DFT results

[hybrid DFT (HSE06)] baddeleyite-type HfO2, As on the O site, oxygen site having 4 hafnium neighbours, mean distance 2.20 Å, excess of spin-up over spin-down worth 1 μB at charge +4 and 0 μB at charge +3 (remark: it has rearranged away from the named sites; one charge is never the lowest (negative U); an unsure charge correction): (4+/3+) charge transition level above the VBM = 1.48 eV, (4+/3+) charge transition level below the CBM = 4.24 eV
[G0W0@r2SCAN + r2SCAN relaxation energies] Y3Al5O12 garnet, N interstitial defect (remark: a lower state may be missing; an unsure finite-size correction; the host's gap may be too narrow; not converged with the cell's size; not checked against measurements): (3+/2+) charge transition level above the VBM = 1.64 eV
[DD-RSH-CAM] ZnInGaO4 (R3m, No. 160), Rh on the Ga site (remark: less sure for a partly filled d or f shell; the host's gap may be too wide): (2+/1+) charge transition level above the VBM = 0.83 eV, (2+/1+) charge transition level below the CBM = 3.63 eV, (1+/0) charge transition level above the VBM = 1.85 eV, (1+/0) charge transition level below the CBM = 2.61 eV, (0/1-) charge transition level above the VBM = 3.79 eV, (0/1-) charge transition level below the CBM = 0.68 eV
[dielectric-dependent range-separated hybrid r2SCAN] ZrNCl (β form, freestanding monolayer) with O in place of one Cl atom (remark: such values missed their lab check): (2+/1+) charge transition level above the VBM = 0.58 eV, (2+/1+) charge transition level below the CBM = 3.30 eV, Fermi-level position of the +2/+1 charge-state transition, with the vacuum level as zero = -7.38 eV, (1+/1-) charge transition level above the VBM = 1.29 eV, (1+/1-) charge transition level below the CBM = 2.59 eV, Fermi-level position of the +1/-1 charge-state transition, with the vacuum level as zero = -6.67 eV
[r2SCAN with HSE06 band edges + a hydrogenic model with r2SCAN's band mass] 3C-SiC (F-43m, No. 216), Mg interstitial defect (remark: a lower state may be missing): (2+/1+) charge transition level above the VBM = 2.06 eV, (2+/1+) charge transition level below the CBM = 0.17 eV, (1+/0) charge transition level above the VBM = 2.19 eV, (1+/0) charge transition level below the CBM = 0.04 eV
[dielectric-dependent range-separated hybrid r2SCAN] Au adatom on freestanding monolayer 1T-SnS2 (remark: the defect holds the carrier little better than the perfect sheet does; such values missed their lab check): (2+/1+) charge transition level above the VBM = -0.13 eV, (2+/1+) charge transition level below the CBM = 3.71 eV, Fermi-level position of the +2/+1 charge-state transition, with the vacuum level as zero = -8.15 eV
[DD-r2SCAN] sapphire (Al2O3), defect pair of a H interstitial defect and Cl on the O site, energetically preferred configuration in each charge state (remark: not checked against measurements): (2+/0) charge transition level above the VBM = 6.34 eV, linear pressure coefficient of ε(+2/0) − E_VBM = 0 meV/GPa, pressure dependence of the (+2/0) level depth below E_C, d(E_C − E_T)/dP = 51 meV/GPa
[DD-RSH-CAM] zinc-blende GaSb (F-43m), P on Ga's site (remark: an unsure finite-size correction; spin-orbit coupling matters here, and is left out): (1+/0) charge transition level above the VBM = 0.45 eV, (1+/0) charge transition level below the CBM = 0.56 eV
[rev-vdW-DF2] interstitial Ni inside the layer in free-standing monolayer 1T-PtSe2 (remark: such values missed their lab check): (0/1-) charge transition level above the VBM = 1.20 eV, (0/1-) charge transition level below the CBM = 0.11 eV, Fermi-level position of the 0/-1 charge-state transition, with the vacuum level as zero = -4.67 eV
[hybrid DFT (HSE06)] zinc-blende Ge0.5Si0.5, Br on the Ge site (remark: a lower state may be missing): (1+/0) charge transition level above the VBM = 0.73 eV, (1+/0) charge transition level below the CBM = 0.36 eV
[hybrid DFT (HSE06)] HfZrO4 (P-1), interstitial Ta, an ordered alloy (remark: a lower state may be missing; spin-orbit coupling matters here, and is left out; less sure for a partly filled d or f shell; the host's gap may be too narrow; this method missed its lab check): (4+/3+) charge transition level above the VBM = 3.03 eV, (4+/3+) charge transition level below the CBM = 2.42 eV, (3+/2+) charge transition level above the VBM = 3.37 eV, (3+/2+) charge transition level below the CBM = 2.08 eV, (2+/1+) charge transition level above the VBM = 4.06 eV, (2+/1+) charge transition level below the CBM = 1.39 eV
[hybrid DFT (HSE06)] substitutional N at the O site in a-InGaZnO with In:Ga:Zn = 1:4:1, at the oxygen site whose three bonds to gallium measured 1.80, 1.81 and 2.03 Å before defect formation (remark: a learned potential made the glass; not checked against measurements, and a related check on crystals missed; one site in one model; includes a lasting rearrangement of the glass): (1+/1-) charge transition level above the VBM = 2.20 eV